DFT results

The band of the antisymmetric C-H stretch of CH3 bonded to N (the lower in wavenumber of 2 such; 2 modes per cell) at the reacting site after the step Al-O-H* + Hf(NMe2)4 → Al-O-Hf(NMe2)3* + HNMe2 (earlier: AlMe3 monomer binds at O-H and loses Me as CH4, then H2O replaces the grafted group's Me with OH, releasing CH4 (twice)) on SiO₂(101) (α-cristobalite, 4.9 single silanols/nm²) (A_cell = 1.6 nm²) was studied in r2SCAN+rVV10 (remark: the product may have lower forms), where its d_avg of the bonds involved in the stretching mode equals 1.101 Å and its Cartesian spring constant between the bonded atoms along the internuclear axis equals 27.3 eV/Å².
The band of the Si-H stretch of SiH bonded to three Si (the higher in wavenumber of 2 such; 2 modes per cell) at the reacting site after the step Si-H* + Mo(NtBu)2(NMe2)2 → Si-Mo(NtBu)2(NMe2)* + HNMe2 on (2×1)-reconstructed Si(100) surface with each dimer atom capped by a single H (A_cell = 1.2 nm²) was studied in GGA-PBEsol (remark: the product may have lower forms), where its d_avg of the bonds involved in the stretching mode equals 1.504 Å.
Within GGA-PBEsol, the band of the O-H stretch of OH bonded to three Y (one mode per cell) at the reacting site before the step O-H* + SiMe3(NMe2) → O-SiMe3* + HNMe2 on hydroxylated bixbyite Y₂O₃(111) surface with 3.1 bridging OH/nm² (A_cell = 1.9 nm²) is found to have a d_avg of the bonds involved in the stretching mode of 0.971 Å.
The band of the Mo-Cl stretch of Cl bonded to Mo (mixed with the In-O stretch of OH bonded to Ga and In; one mode per cell) at the reacting site before the step O-MoO2Cl* + H2O → O-MoO2(OH)* + HCl (earlier: MoO2Cl2 binds at O-H and loses Cl as HCl) on amorphous InGaZnO₄ with 6.9 OH/nm² (A_cell = 1.2 nm²) was studied in GGA-PBEsol (remark: one small patch, and a learned potential made the glass), where its d_avg of the bonds involved in the stretching mode equals 2.316 Å.
Within r2SCAN+rVV10, the band of the antisymmetric C-H stretch of CH2 bonded to two C (mixed with the symmetric C-H stretch of CH3 bonded to C; one mode per cell) at the reacting site after the step O-H* + Ru(EtCp)2 → O-Ru(EtCp)* + EtCpH on hydroxylated α-Al₂O₃(0001) surface with 15.3 bridging OH groups per nm² (A_cell = 1.4 nm²) (remark: the product may have lower forms) is found to have a d_avg of the bonds involved in the stretching mode of 1.099 Å, a Cartesian spring constant between the bonded atoms along the internuclear axis of 28.0 eV/Å² and a participation of the named motion in the band of 59 %.
Within GGA-PBEsol, the band of the antisymmetric Hf-O stretch of OH bonded to two Hf (mixed with the bend of OH bonded to two Hf; symmetric Hf-O stretch of OH bonded to two Hf; 3 modes per cell) at the reacting site before the step O-H* + MoO2Cl2 → O-MoO2Cl* + HCl on hydroxyl-covered monoclinic HfO₂(001) with 7.6 bridged OH groups per nm² (A_cell = 1.1 nm²) is found to have a d_avg of the bonds involved in the stretching mode of 2.148 Å.
The band of the C-H stretch of CH3 bonded to O (the highest in wavenumber of 3 such; one mode per cell) at the reacting site before the step OMe* + H* → MeOH (earlier: MeOH dissociates at a bond to H) on uncovered (111) face of iridium (A_cell = 1.0 nm²) was studied in rev-vdW-DF2, where its d_avg of the bonds involved in the stretching mode equals 1.106 Å.
The band of the W-O stretch of O bonded to C and W (mixed with the symmetric W-C stretch of C bonded to O, Ru and two W; one mode per cell) at the reacting site after the step Ru(dmbd)(CO)3 → Ru(dmbd)(CO)2* + CO* (dmbd = 2,3-dimethylbutadiene) on uncovered (110) face of tungsten (A_cell = 1.1 nm²) was studied in rev-vdW-DF2 (remark: the product may have lower forms), where its d_avg of the bonds involved in the stretching mode equals 2.139 Å.
Within r2SCAN+rVV10, the band of the Mo-O stretch of O bonded to Ge and Mo (one mode per cell) at the reacting site after the step MoO2Cl2 → MoO2Cl* + Cl* on pristine Ge(100) in the p(2×2) asymmetric-dimer structure (A_cell = 1.3 nm²) (remark: the product may have lower forms) is found to have a d_avg of the bonds involved in the stretching mode of 1.835 Å and a Cartesian spring constant between the bonded atoms along the internuclear axis of 23.0 eV/Å².
Within rev-vdW-DF2, the band of the C-C stretch of CH bonded to two C and Hf (the lower in wavenumber of 2 such; one mode per cell) at the reacting site after the step N-H* + HfCp(NMe2)3 → N-Hf(C5H5)(NMe2)2* + HNMe2 on β-Si₃N₄(0001) with NH₂ and NH coverages of 6.0 and 6.0 nm⁻² (A_cell = 1.5 nm²) (remark: the product may have lower forms) is found to have a d_avg of the bonds involved in the stretching mode of 1.420 Å.
The band of the symmetric C-H stretch of CH3 bonded to three Ru (one mode per cell) at the reacting site before the step Me* → CH2* + H* (earlier: Me is adsorbed alone) on bare Ru(0001) (1.0 nm² cell) was studied in rev-vdW-DF2, where its d_avg of the bonds involved in the stretching mode equals 1.126 Å.
Within rev-vdW-DF2, the band of the antisymmetric C-H stretch of CH3 bonded to N (the 2nd highest in wavenumber of 3 such; 3 modes per cell) at the reacting site after the step Si-H* + Hf(NMe2)4 → Si-Hf(NMe2)3* + HNMe2 on hydrogen-terminated Si-face 4H-SiC(0001) surface (one H on each surface Si) (A_cell = 1.0 nm²) (remark: the product may have lower forms) is found to have a d_avg of the bonds involved in the stretching mode of 1.102 Å.